DFT results

With ωB97M-V/C-PCM//B3LYP-D4, we obtain for the aqueous cleavage of the In-As bond of In(OH)2(H2O)-AsH2 (a cluster model of InAs) by HF (1 further explicit water, etchant at 1 mol/L, a path on which the metal first binds the new group) (remark: this method missed its lab check; the metal has fewer neighbors than in many solids, so may react far more easily than its film; the metal may hold too few waters; ωB97M-V's barriers on metals are below measured ones) a Gibbs energy barrier at 25 °C (largest rise from the reactants or any minimum reached first) of 115.0 kJ/mol and a log10 of the Eyring rate per bond in s⁻¹ (25 °C, 1 mol/L of etchant) of -7.4.
With transition-state theory on ωB97M-V//r2SCAN+rVV10, we obtain for the reaction Cr(CO)6 → Cr(CO)5* + CO (neutral ligand's displacement) on hydroxylated (1̄11) surface of monoclinic HfO₂, bearing 2.3 terminal and 2.3 bridging OH groups per square nanometre (A = 1.31 nm² per surface cell) (remark: not checked against measurements; the barrier may be largely the molecule's release from another site) a log10 of the rate of crossing the barrier in s⁻¹ (from the gas at 1 Torr, per free site, 100 °C) of -6.2, a log10 of the rate of crossing the barrier in s⁻¹ (from the gas at 1 Torr, per free site, 200 °C) of -4.6, a log10 of the rate of crossing the barrier in s⁻¹ (from the gas at 1 Torr, per free site, 300 °C) of -3.5 and a log10 of the rate of crossing the barrier in s⁻¹ (from the gas at 1 Torr, per free site, 400 °C) of -2.7.
Calculations on a loss peak (mostly the bend of NH bonded to two Si) in the infrared difference spectrum (after less before, reacting groups only, field normal to the surface, 20 cm-1 line width) of the step N-H* + HfCl4 → N-HfCl3* + HCl on (101̄0) surface of β-Si₃N₄ bearing 4.5 NH₂ and 4.5 NH per square nanometer (in-plane cell area of 1.3 nm²) with r2SCAN+rVV10 (remark: such values missed their lab check in r2SCAN+rVV10; the product may have lower forms) yield a harmonic wavenumber of 1168 cm-1.
Calculations on one impact of a neutral 25 eV Xe atom on p(2×1)-O/Mo(110) with O at 0.5 ML in 3-fold hollow sites (incident along the normal, on a line that passes 0.97 Å from Mo 0.1 Å below the top and 1.70 Å from Mo at the top, slab at 0 K, depths below the host's highest atom, negative above it) with r2SCAN molecular dynamics (remark: one trajectory, not a mean) yield a kinetic energy of the projectile (at 1.3 fs) of 25.06 eV, a kinetic energy of the projectile (at 11.6 fs) of 25.07 eV, a kinetic energy of the projectile (at 22.3 fs) of 24.90 eV, a kinetic energy of the projectile (at 33.1 fs) of 24.04 eV, a kinetic energy of the projectile (at 44.3 fs) of 19.35 eV and a kinetic energy of the projectile (at 52.2 fs) of 10.87 eV.
With BEEF-vdW on rev-vdW-DF2 geometries, we obtain for an ordered monolayer of the alcohol C8H18O (R-OH → RO* + ½ H2, R = octyl) on bare RuAl(110) (remark: this kind of calculation missed its lab check; r2SCAN+rVV10's magnetism here may be an artefact) a packing density with the lowest energy per molecule (out of 3.19, 3.99 and 5.32) of 3.99 molecules/nm².
With DFT (r2SCAN), we obtain for the (Ge_Y–Zr_Y) defect complex in cubic Y₂O₃ [#206] (charge state -2, Y site with 6 O neighbours at 2.25–2.33 Å and Y site with 6 O neighbours at 2.28 Å) a Bader charge of O (one atom 1.5 Å from the defect's centre) of -1.36 e, a Bader charge of O (one atom 1.9 Å from the defect's centre) of -1.41 e, a Bader charge of O (mean over 3 atoms 2.9 Å from the defect's centre) of -1.44 e, a Bader charge of Y (mean over 2 atoms 2.9 Å from the defect's centre) of 2.21 e, a Bader charge of Y (one atom 3.2 Å from the defect's centre) of 2.15 e and a Bader charge of O (one atom 3.4 Å from the defect's centre) of -1.44 e.
With DFT (r2SCAN), we obtain for an H atom (neighbours Ga at 1.64 Å (which has 4 O), In at 2.21 Å (4 O); nearest O at 2.40 and 2.51 Å) at interstitial H (charge -1; as H on metal; nearest metals Ga at 1.6 Å, In at 2.2 Å, Zn at 2.6 Å, Zn at 2.7 Å and Ga at 3.6 Å) in amorphous mixed oxide of indium, gallium and zinc in the atomic proportions 1:1:2 (remark: such values missed their lab check, which had only other elements; a learned potential made the glass; usually not the lowest form at this charge; includes a lasting rearrangement of the glass) a quadrupole coupling C_Q of ²H of 0.051 MHz and a field-gradient asymmetry η of 0.40.
Calculations on Be on W's site in WN [Pm-3m] with RPBE on r2SCAN geometries (remark: not checked against measurements) yield a solution energy (against bulk Be and bulk W) of 1.82 eV.
With r2SCAN ΔSCF on r2SCAN+rVV10 geometries, we obtain for an F atom (bonded to W; F-W 1.83 Å) of intact adsorbed WF6 on (0001)-oriented AlN with three-quarters of a monolayer of fluorine atoms, referenced to the topmost aluminum layer (adsorbed at a surface density of 1.00 × 10¹⁴ per cm²) (remark: not checked against measurements; the slab has an unscreened polarization field; a bond of the surface opens) an initial-state part of the F 1s shift (relative to F bonded to W in gaseous WF6) of 0.71 eV.
With HSE06-D3(BJ)//r2SCAN+rVV10, we obtain for the etch step (*O)Si(OH)3 + H2O(g) + H2O(g) → *OH + H2O(g) + Si(OH)4(g) (H2O breaking the last Si-O back bond, with a second H2O as the proton's relay; once the site has reacted with 2 H2O) on a-SiO₂ with a free-OH surface coverage of 1.4 groups/nm² (surface Si with pre-reaction bonds to O of 1.62, 1.62, 1.63 and 1.64 Å, of which the 1.64 Å one breaks, lateral cell area 1.45 nm²) (remark: not checked against measurements; one patch of a glass that a learned potential made; one site of one small amorphous model; the surface is metastable, as it has a lower form) a co-adsorption energy of both molecules before reaction (negative if bound) of -1.16 eV, a reaction energy (from the separated reactants to the separated products) of 0.93 eV, a reaction energy (from the separated reactants to the adsorbed products, before desorption) of -0.79 eV and a desorption energy of both gaseous products of 1.72 eV.
Calculations on a C atom (bonded to H, 2 C and Hf; one of 5 alike) of intact adsorbed HfCp(NMe2)3 on bare Si0.5Ge0.5(100), with buckled dimers (p(2×2)) (coverage 0.82 per nm²) with PBEsol ΔSCF on r2SCAN+rVV10 geometries (remark: its lab check passed, but had no case like this; one random arrangement of the alloy; partly dissociated, with a bond stretched by over 18%; at best metastable, as a reacted form is lower) yield a core-level C 1s binding energy (from the vacuum level of the adsorbate-free surface, calibrated to one measured line) of 289.82 eV.
Calculations on bismuth in place of an tantalum atom in amorphous Ta₄N (unweighted average over sites) with RPBE on r2SCAN geometries (remark: not checked against measurements; a learned potential made the glass) yield a substitution energy (against bulk Bi and bulk Ta) of 2.10 eV.
With HSE06 on r2SCAN geometries, we obtain for Mn on In's site at the P core of the perfect 60° dislocation in InP [F-43m] (Burgers vector 1/2⟨110⟩, line along ⟨110⟩, glide plane (111), core structure: glide set, with a 5/7 ring and a single period, one defect per 16.7 Å of line) (remark: not checked against measurements; includes the potential of a charged line, which depends on the cell) a transition level above the bulk valence band (+2/0, at the core) of 0.86 eV and a transition level above the bulk valence band (0/-1, at the core) of 1.00 eV.
Calculations on the elementary step SiH₃N(CH₃)₂* → SiH₂N(CH₃)₂* + H* on CoSi₂(111) (Si termination) with N(CH₃)₂ pre-adsorbed at 3.6 per nm² (in-plane cell area 1.12 nm²) with rev-vdW-DF2 (remark: this method missed its lab check on clean surfaces' barriers) yield an activation barrier from the adsorbed reactant of 0.71 eV and an energy of the transition state relative to the gas-phase reactant of 0.27 eV.
With TASK, we obtain for a C dangling bond (backed by three C, a C on a Si site of the top layer) with As in place of the C near the interface of SiO2 on the polar faces of 4H-SiC (model 4) (4H-SiC(0001) Si-face/SiO₂, interface no. 1, 1.1 Å on the semiconductor side) (remark: one site in one model; one charge is only metastable; the same calculation in HSE06 missed its lab check) a transition level above valence band of 4H-SiC (+2/+1) of -0.90 eV, a transition level above valence band of 4H-SiC (+1/0) of -0.29 eV and a transition level above valence band of 4H-SiC (0/-2) of 3.70 eV.
With DFT (r2SCAN), we obtain for S on Si's site near the interface of SiO2 on Si0.75Ge0.25(001) strained to Si (3.9 Å into the Si0.75Ge0.25 from interface 1) (remark: one site in one model; shallow levels aren't counted) a stable charge with the Fermi level at the VBM of Si0.75Ge0.25 of 1 e and a stable charge with the Fermi level at the CBM of Si0.75Ge0.25 of 0.00 e.